Computed values

## bare monoclinic HfO2(-111), reaction TaCl5 → TaCl4* + Cl* (dissociative adsorption), 1.31 nm² cell
r2SCAN+rVV10 results
remark: not checked against measurements
energy of adsorption of the unreacted species (exothermic taken as negative): -3.53 eV
E<sub>rxn</sub> of the product vs. separated reactants: -3.72 eV
ΔE from isolated reactants to the product in its lowest-energy configuration found: -3.94 eV

## clean GaSb(110), reaction CBr4(g) → CBr3* + Br* (dissociative adsorption; CBr3 goes to the Sb atom and Br to the Ga atom) at two bonded surface atoms (bare Ga and bare Sb), 1.58 nm² cell
rev-vdW-DF2//r2SCAN+rVV10 results
remark: not checked against measurements
precursor-state adsorption energy before reaction (negative = bound): -0.56 eV
reaction energy with the separated reactants as the zero of energy, to the product: -2.14 eV

## (100) LiF surface, ligand transfer F* + SiHCl3 → Cl* + SiHFCl2, which hands Cl to a top Li atom (originally bonded to 5 F), simulation cell with a 1.18 nm² cross-section parallel to the surface
rev-vdW-DF2//r2SCAN+rVV10 results
remark: not checked against measurements
adsorption energy of the unreacted molecule (negative = exothermic): -0.28 eV
ΔE<sub>rxn</sub> (separated reactants → separated products): -0.10 eV
reaction energy to the adsorbed products, referenced to the separated reactants, excluding desorption: -0.43 eV
desorption energy of the volatile product: 0.33 eV

## F/α-cristobalite SiO<sub>2</sub>(101) at a coverage of 4.9 nm⁻², etch step (*O)SiF3 + ClF3(g) → *OClF2 + SiF4(g) (ClF3 breaking the last Si-O back bond; once the site has reacted with 2 HF), computational cell spanning 1.63 nm² in the surface plane
HSE06-D3(BJ)//r2SCAN+rVV10 with a CCSD(T) cluster correction results
remark: not checked against measurements
adsorption energy of the pre-reaction complex (negative if exothermic): -0.38 eV

## GaN(0001), 3/4 OH- and 1/4 H<sub>2</sub>O-terminated at the surface Ga atoms, reaction O-H* + ZnEt2 → O-ZnEt* + C2H6 (first ligand exchange), cell cross-section 1.05 nm² parallel to the surface
HSE06-D3(BJ)//r2SCAN+rVV10 results
remark: not checked against measurements; the polar slab has an unscreened field
precursor-state adsorption energy before reaction (negative = bound): -0.62 eV

## clean (2×4)-reconstructed (001) surface of GaP with mixed dimers, reaction Al(CH3)3(g) → Al(CH3)2* + CH3* (dissociative adsorption; Al(CH3)2 goes to the P atom and CH3 to the Ga atom) at the two atoms of one dimer (bare Ga and bare P), cell cross-section 2.36 nm² parallel to the surface
ωB97M-V//r2SCAN+rVV10 results
remark: not checked against measurements
precursor-state adsorption energy before reaction (negative = bound): -1.35 eV
reaction energy with the separated reactants as the zero of energy, to the product: -1.37 eV

## Si(111) surface with each topmost Si atom bonded to one H atom, etch step (*Si)GeI3 + H2O(g) → *SiH + GeI3(OH)(g) (H2O breaking the last Ge-Si back bond), computational cell spanning 1.15 nm² in the surface plane
r2SCAN+rVV10 results
remark: not checked against measurements
adsorption energy of the pre-reaction complex (negative if exothermic): -0.27 eV
ΔE (separated reactants → separated products): 0.46 eV
E(adsorbed products) − E(separated reactants): 0.09 eV
desorption energy E<sub>des</sub> of the volatile product: 0.37 eV

## clean InSb(110), reaction AsH2C(CH3)3(g) → AsHC(CH3)3* + H* (dissociative adsorption; AsHC(CH3)3 goes to the In atom and H to the Sb atom) at two bonded surface atoms (bare In and bare Sb), 1.80 nm² cell
HSE06-D3(BJ)//r2SCAN+rVV10 results
remark: not checked against measurements
precursor-state adsorption energy before reaction (negative = bound): -1.15 eV
reaction energy with the separated reactants as the zero of energy, to the product: -0.80 eV